Computed values

At the r2SCAN level, Mg4PtAu3 in P4/mmm shows a principal EFG component Vzz at the Pt site of 1.99 ×10²¹ V/m² and an EFG asymmetry parameter η at the Pt site of 0.00.

At the r2SCAN with spin–orbit coupling level, MoFe₅Pt₆ in Immm, no. 71 shows a Mo orbital moment for magnetization along the b axis of -0.003 μB and an orbital magnetic moment of molybdenum with spins along c of -0.052 μB.

According to r2SCAN, ZrIr2 in Fd-3m has a principal EFG component Vzz at the Ir site of -21.4 ×10²¹ V/m², an EFG asymmetry parameter η at the Ir site of 0.00, an Ir quadrupolar coupling magnitude of 422 MHz and a highest-frequency Ir NQR line of 211 MHz.

At the HSE06 level, a N dopant on an O site in Ca₂TiO₄ in Pnma, no. 62 (Wyck. 4c, x/a = 0.05, y/b = 0.25, z/c = 0.72) (remark: further charges may be stable) shows an E(3+/2+) - E_VBM of 1.39 eV, an E_CBM - E(3+/2+) of 4.44 eV, an E(2+/0) - E_VBM of 1.61 eV, an E_CBM - E(2+/0) of 4.22 eV, an E(0/1−) - E_VBM of 2.65 eV and an E_CBM - E(0/1−) of 3.18 eV.

At the r2SCAN level, a neutral vacant Ge site in La₃Pt₂Zn₂Ge₄ in Immm, no. 71 (Wyckoff position 4j (0.5, 0, 0.19), Ge-rich limit) (remark: ends as Zn on Ge's site, 5.0 Å from a vacancy of Zn) shows an energy of formation of 1.81 eV.

At the r2SCAN with HSE06 band edges level, a F dopant on an O site in magnesium metaniobate in Pbcn, no. 60 (Wyckoff 8d, x = 0.08, y = 0.12, z = 0.59) shows a classical energy barrier for hole capture by multiphonon emission at charge 0 of 2.69 eV.

According to r2SCAN, La₄IrPt in C2/m, no. 12 has a principal EFG component Vzz at the Ir site of -37.7 ×10²¹ V/m², an EFG asymmetry parameter η at the Ir site of 0.75, an Ir quadrupolar coupling magnitude of 745 MHz, a highest-frequency Ir NQR line of 406 MHz, a principal EFG component Vzz at the Pt site of 29.0 ×10²¹ V/m² and an EFG asymmetry parameter η at the Pt site of 0.12.

At the r2SCAN level, Pd₃Au₃Zn₂ in P-62m, no. 189 shows a principal EFG component Vzz at the Au site of -6.82 ×10²¹ V/m² and an EFG asymmetry parameter η at the Au site of 0.06.

At the r2SCAN+U level, Ba₂CaCuMo₂F₁₄ in C2/c, no. 15 shows an E_hull of 10 meV/atom.

According to r2SCAN, La₂IrZn₂ in C2/m, no. 12 has a principal EFG component Vzz at the Ir site of -37.7 ×10²¹ V/m², an EFG asymmetry parameter η at the Ir site of 0.47, an Ir quadrupolar coupling magnitude of 745 MHz and a highest-frequency Ir NQR line of 386 MHz.

According to r2SCAN, 4H-BaRuO3 in P63/mmc has a Curie-Weiss temperature θCW of 117 K.

According to r2SCAN with spin–orbit coupling, HfMnP in Pnma, no. 62 has an orbital moment of Hf for a-axis magnetisation of -0.036 μB, an orbital moment of Mn for a-axis magnetisation of 0.058 μB, an orbital magnetic moment of hafnium with spins along c of -0.027 μB and an orbital magnetic moment of manganese with spins along c of 0.049 μB.

According to r2SCAN, Ir-193 Moessbauer spectrometry of Sr₂Rh₄IrSb₃ in P-4m2, no. 115 has an Ir quadrupole splitting of 1.23 mm/s, a principal EFG component Vzz at the Ir site of 7.99 ×10²¹ V/m² and an EFG asymmetry parameter η at the Ir site of 0.00.

According to r2SCAN+rVV10, the 197Au Mössbauer spectrum of Au3ZrTe4 in P-43m has an Au quadrupole splitting of -0.92 mm/s, a principal EFG component Vzz at the Au site of -8.67 ×10²¹ V/m² and an EFG asymmetry parameter η at the Au site of 0.00.

At the r2SCAN level, LiHgPS4 in I-4 shows a principal EFG component Vzz at the Hg site of 7.19 ×10²¹ V/m² and an EFG asymmetry parameter η at the Hg site of 0.00.

According to r2SCAN, Tc₃Pt in P6₃/mmc, no. 194 has a principal EFG component Vzz at the Pt site of -3.82 ×10²¹ V/m² and an EFG asymmetry parameter η at the Pt site of 0.00.